* amorphous Si48Al27Ca25 oxide: DFT-r2SCAN (remark: a learned potential made the glass) static dielectric constant 6.69
* amorphous Zn67W20In13 oxide: DFT-r2SCAN (remark: a learned potential made the glass) static dielectric constant 15.4